Calculated properties

CH2OH adsorbed on Ir(211) precovered with 9.1 CO per nm², 1.09 nm² cell by RPBE//rev-vdW-DF2 (remark: the same calculation in rev-vdW-DF2 missed its lab check on clean surfaces; the layer rearranges into a higher form than its reference, and a lower one may exist; an adsorbed state may be short-lived) → shift in adsorption energy vs. the clean surface (positive if weaker) 1.68 eV
N2H4 on O-precovered Ru(0001) (5.9 O/nm²), slab cell with a surface area of 1.02 nm² by optB88-vdW//rev-vdW-DF2 (remark: the same calculation in rev-vdW-DF2 missed its lab check on clean surfaces) → shift in adsorption energy vs. the clean surface (positive if weaker) -0.15 eV
MoF5 on Zn-precovered Mo(110) (14.3 Zn/nm²), slab cell with a surface area of 1.12 nm² by RPBE//rev-vdW-DF2 (remark: the same calculation in rev-vdW-DF2 missed its lab check on clean surfaces; an adsorbed state may be short-lived; it may split as it lands) → shift in adsorption energy vs. the clean surface (positive if weaker) 2.64 eV
Ni(tmeda)Cl2 adsorbed on Ni/Si-terminated NiSi(111) precovered with 3.9 I per nm², 1.54 nm² cell, tmeda: tetramethylethylenediamine by optB88-vdW//rev-vdW-DF2 (remark: the same calculation in rev-vdW-DF2 missed its lab check on clean surfaces; it may split as it lands; it binds differently on the clean surface) → shift in adsorption energy vs. the clean surface (positive if weaker) 0.54 eV
SiH2I adsorbed on Si-terminated C54-TiSi2(111) precovered with 1.7 C6H6 per nm², 1.82 nm² cell by rev-vdW-DF2 (remark: this method missed its lab check on clean surfaces; the clean surface's cell may differ in width) → shift in adsorption energy vs. the clean surface (positive if weaker) -0.15 eV
SiHCl3 adsorbed on Co/Si-terminated CoSi(100) precovered with 1.9 (Cp) per nm², 1.56 nm² cell by r2SCAN+rVV10//rev-vdW-DF2 (remark: the same calculation in rev-vdW-DF2 missed its lab check on clean surfaces; a pose with a barely broken bond is lower; an adsorbed state may be short-lived; it may split as it lands; the slab's lower magnetic state isn't used; the clean surface's cell may differ in width; it binds differently on the clean surface) → shift in adsorption energy vs. the clean surface (positive if weaker) 0.50 eV
(CH3)2NNH2 on Me-amd-precovered Rh(111) (2.5 Me-amd/nm²), 1.57 nm² cell, Me-amd: N,N'-dimethylacetamidinate by rev-vdW-DF2 (remark: this method missed its lab check on clean surfaces; the clean surface's cell may differ in width) → shift in adsorption energy vs. the clean surface (positive if weaker) 0.70 eV
adsorbed TaI5 on the silicon-terminated (10-12) surface of TaSi2 already bearing 6.5 CH3 per square nanometer, slab cell with a surface area of 1.53 nm² by RPBE//rev-vdW-DF2 (remark: the same calculation in rev-vdW-DF2 missed its lab check on clean surfaces; the surface itself rearranges; an adsorbed state may be short-lived; the clean surface was searched harder than the layer; it binds differently on the clean surface) → shift in adsorption energy vs. the clean surface (positive if weaker) 1.08 eV
Al(CH3)3 adsorbed on Al-terminated RuAl(100) precovered with 1.9 chd per nm², 1.61 nm² cell, chd: 1,3-cyclohexadiene by RPBE//rev-vdW-DF2 (remark: the same calculation in rev-vdW-DF2 missed its lab check on clean surfaces; the clean surface's cell may differ in width) → shift in adsorption energy vs. the clean surface (positive if weaker) 0.33 eV
Al(C2H5)3 on hfac-covered Al-terminated θ-CuAl2(001) (1.1 hfac per nm²), 1.83 nm² cell, hfac: hexafluoroacetylacetonate by optB88-vdW//rev-vdW-DF2 (remark: the same calculation in rev-vdW-DF2 missed its lab check on clean surfaces; the surface itself rearranges; the clean surface's cell may differ in width) → shift in adsorption energy vs. the clean surface (positive if weaker) -0.34 eV
SiH4 adsorbed on silicon-terminated CoSi2(111) with a precoverage of 4.0 cyclopentadienyl per nm², slab cell with a surface area of 1.49 nm² by rev-vdW-DF2 (remark: this method missed its lab check on clean surfaces; the layer has a lower arrangement that the search missed; the clean surface's cell may differ in width) → shift in adsorption energy vs. the clean surface (positive if weaker) -0.06 eV